Computed values

1. ScTiTaO6 (space group P42nm), on the lattice of AlTiTaO6: hybrid DFT (HSE06) computed smallest direct gap 4.228 eV